Calculations on VMo2B4 in Immm with r2SCAN yield a current spin polarization (I<sub>maj</sub> − I<sub>min</sub>)/(I<sub>maj</sub> + I<sub>min</sub>) of 0.0 %, a minimum plasma frequency over all directions of 5.52 eV, a largest principal value of the plasma frequency tensor of 5.92 eV, a ⟨ρλ⟩ of 8.8 10⁻¹⁶ Ω m², a (ρλ)_min (best transport axis) of 8.2 10⁻¹⁶ Ω m² and a ρλ along the worst axis of 9.2 10⁻¹⁶ Ω m². Calculations on Rb<sub>6</sub>CdP (rubidium cadmium phosphide) in P3m1, trigonal with r2SCAN yield a r2SCAN resistivity of a square wire of width 8 nm at room temperature of 21.1 uOhm cm. With r2SCAN, we obtain for AgCuS (silver copper sulfide) in Cmcm, orthorhombic a D<sub>calc</sub> of 6.14 g/cc, an E<sub>compound</sub> − E<sub>competing</sub> phases of 12 meV per atom and an atomisation energy per atom of 3.42 eV/atom. Experiment gives AgCuS (Cmcm) a density of 6.33 g/cm³ (stromeyerite, calculated from X-ray cell). With r²SCAN+rVV10, we obtain for KBr2Cl in C2/m a mean atomic volume of 33.9 A^3/atom. Calculations on NiAsS in P2<sub>1</sub>3, cubic with r2SCAN yield a ΔH<sub>f</sub> of -0.38 eV/atom. With r2SCAN, we obtain for ZrSnO3 in R-3 an electron effective mass in the lightest direction of 1.24 m0, a m*<sub>e</sub> along the heaviest axis of 1.61 m0, a DOS effective mass of electrons m<sub>de</sub> of 7.07 m0, an energy of the next band above the CBM at the same k-point, relative to the CBM of 0.28 eV, a smallest vertical gap to the next band up among states near the conduction band edge of 0.06 eV and a lowest hole effective mass in any crystal direction of 0.54 m0. Calculations on GeBrF in P2<sub>1</sub>, monoclinic with r²SCAN+rVV10 yield a mean atomic volume of 24.0 A^3/atom. Calculations on Li<sub>5</sub>Ni<sub>3</sub>N<sub>3</sub> (lithium nickel nitride) in P-62m, hexagonal with PBE yield a total magnetic moment per atom of 0.00 μB/atom. With r²SCAN+rVV10, we obtain for ZnInGaSe<sub>4</sub> (zinc indium gallium selenide) in I-4, tetragonal a calculated band gap of 1.48 eV. Calculations on LaMg2Ga2 in I4/mmm with phonons alone in r²SCAN, at 300 K yield an electron MFP at room temperature from r²SCAN of 11.6 nm. With LDA, we obtain for ScU<sub>2</sub>B<sub>6</sub>C<sub>3</sub> in P6/mmm, hexagonal an inverse absorption coefficient α⁻¹ at 30.4 nm from time-dependent density functional theory of 13.0 nm, an inverse absorption coefficient α⁻¹ at 58.4 nm from time-dependent density functional theory of 9.7 nm, a TDDFT reflectance at 30.4 nm of 2.44 % and a TDDFT reflectance at 58.4 nm of 11.5 %. With PBEsol, we obtain for WOsBe in Ima2 an Allen–Dynes logarithmic average frequency of 19.0 meV, a London magnetic penetration depth of the defect-free crystal of 50 nm, a superconducting coherence length in the clean limit of 193 nm, a superconducting gap variation over the Fermi surface of 40 % and a λ⟨ω²⟩ of 356 meV².